Simulation summary

## Pmmn Cu3Sn(100) on Fddd RuAl2(001)
r2SCAN+rVV10 results
shortest distance across: 2.54 Å
interface dipole: 0.16 eV

## ZrN(100) (Fm-3m) on top of MgTe(10-10) (P63mc)
r2SCAN+rVV10 results
shortest distance across: 2.16 Å
interface dipole: -1.87 eV